Computed values

bare Cu(110) surface, reaction Ru(EtCp)2 → C14H17Ru* + H* (by C-H scission; Ru(EtCp)2 = bis(ethylcyclopentadienyl)ruthenium) at a full inhibitor layer of (dimethylamino)trimethylsilane (bound by SiMe3(NMe2) → SiC5H14N* + ½ H2; 1.9 per nm²), less one molecule per cell,, 1.08 nm² of surface per supercell by r2SCAN+rVV10 => reacting C-H distance at the transition state 1.56 Å, reacting H-Cu distance at the transition state 1.56 Å, reacting C-Cu distance at the transition state 2.00 Å
amorphous HfO$_{2}$ at an OH density of 6.7 per nm² on which Ru(cymene)(chd) has bound as O-Ru(cymene)(chd·H)* by taking H from a surface O-H*, reaction Ru(cymene)(chd·H)* + H2 → Ru(chd·H)(H2)* + cymene (with the co-reactant's H-H bond parted), 1.19 nm² of surface per supercell by ωB97M-V//r2SCAN+rVV10 (remark: not checked against measurements; a structure isn't fully relaxed; one patch of a glass that a learned potential made) => reaction energy (from the separated reactants to the adsorbed products) 0.23 eV, reaction energy (from the separated reactants to the separated products) 1.10 eV, reaction energy (from the separated reactants to the separated products, with the surface annealed) 0.51 eV, desorption energy of the gaseous product 0.87 eV
Si(100)-(2×1), with one NH2 and one H on each dimer, and every NH2 on the same side of the row, reaction [C4H9S]* + Ru(tmm)(CO)3 → [C4H9S]Ru(tmm)(CO)2* + CO (Ru(tmm)(CO)3 = tricarbonyl(trimethylenemethane)ruthenium) at a full inhibitor layer of butanethiol (bound by BuSH + NH2* → C4H9S* + NH3; 3.4 per nm²), less one molecule per cell,, 1.18 nm² cell by HSE06-D3(BJ)//r2SCAN+rVV10 (remark: not checked against measurements) => reaction energy (from the separated reactants to the adsorbed products) 0.90 eV
bare W(110) surface, reaction C4H7O* + H2O → C4H8O + OH* at a full inhibitor layer of butanoic acid (bound by nPrCOOH → C4H7O* + O* + ½ H2; 4.0 per nm²), cell footprint 1.48 nm², gas pressure set to 10 Pa by transition-state theory on rev-vdW-DF2//r2SCAN+rVV10 (remark: r2SCAN+rVV10 missed its lab check on layers' densities and losses) => Arrhenius activation energy of the reaction from the adsorbed state (250 °C) 0.31 eV, log10 of the rate constant of the reaction from the adsorbed state in s⁻¹ (250 °C) 8.9, log10 of the reverse rate constant in s⁻¹ (250 °C) 3.7, Arrhenius activation energy of desorption of the gaseous product (250 °C) 1.75 eV, log10 of the rate constant of desorption of the gaseous product in s⁻¹ (250 °C) 2.0, log10 of the reaction probability per collision (250 °C) -6.3